Calculated properties

AsO6SbTl6 in Cm, no. 8, at 3 GPa
functional: PBE
d_max from O to its first coordination shell: 1.994 Å
volume strain εV: -13.65 %

scandium tantalate (ScTaO4) in P21/c, no. 14, -3.6% equibiaxial strain in (001)
functional: HSE06
calculated E_gap: 5.49 eV

C3GeSi3Sn in P3m1, no. 156, +1.5% equibiaxial strain in (0001)
functional: AM05
electronic density of states near the Fermi level (within about 0.2 eV): 0.119 states/eV per atom

delta-titanium hydride in Fm-3m, no. 225, +1.2% [111] uniaxial strain
functional: r²SCAN
electronic density of states near the Fermi level (within about 0.2 eV): 0.519 states/eV per atom
avg. Fermi velocity vF: 1.921 10⁵ m/s
strain energy Es: -0.622 meV per atom
uniaxial tensile stress (negative in compression): -1.346 GPa

CdCu2O3 in P3m1, no. 156, +0.8% equibiaxial strain in (0001)
functional: PBEsol
remark: doubtful
total magnetic moment per atom: 0.08 μB/atom

Al3B5N8 in Cm, no. 8, -1% [100] uniaxial strain
functional: PBEsol
me*: 0.42 m_e

CrHf2N3 in P-3m1, no. 164, +4.5% equibiaxial strain in (0001)
functional: PBE
remark: doubtful
spin polarisation near the Fermi level: -12.71 %

Ta5Fe2Co3C5 in Pmmn
functional: PBE
total magnetic moment per atom: 0.11 μB/atom

Co2Ge2O8Sr in P1, no. 1
functional: PBE+U
cell volume per atom: 15.7 A^3/atom

Li2TaNbO6 in C2/m
functional: r²SCAN
remark: doubtful: it includes the strain energy of another functional's geometry
total energy with respect to the C2-ordered phase: -0.293 meV per atom

Mo2ReS8W in P-6m2, no. 187
functional: GFN1-xTB (tight binding)
remark: doubtful: it relaxed to a cell whose proportions differ from the given one's by over 8%
cell volume per atom: 17.5 A^3/atom

NiAs-type MoN in P63/mmc, -3% uniaxial strain along [1-100]
functional: PBE
remark: without LO-TO splitting
maximum zone-center phonon frequency (no LO-TO splitting): 619 1/cm

wurtzite BeTe in P63mc
functional: r²SCAN
calculated E_gap: 2.57 eV
observed: BeTe (F-43m): band gap 2.8 eV

GeMoSi in Cmmm, no. 65
functional: r²SCAN
electronic density of states near the Fermi level (within about 0.2 eV): 0.098 states/eV per atom

As4Mg3Pd3 in P-43m, no. 215
functional: PBEsol
cell volume per atom: 20.8 A^3/atom

magnesium antimonide (Mg3Sb2) in P-3m1, no. 164, +1.6% [0001] uniaxial strain
functional: PBEsol0
remark: doubtful: the k-points may have missed a band edge, or a crossing of bands
calculated E_gap: 1.33 eV
observed: unstrained Mg3Sb2 (P-3m1): band gap 0.8 eV